Computed values

compound & space group & case & theory & remark & structural energy difference relative to the P4/mmm form [meV/atom] \\
\hline
rhombohedral ordered SrS0.5Se0.5 & R-3m, #166 & - & PET-OMat-S+D3(BJ) (machine-learned potential) & - & -9.07 \\
tetragonal Mg3BN3 & P4/mmm, #123 & started as Pmmm & DFT-HSE06 & doubtful: it includes the strain energy of another functional's geometry & -0.02 \\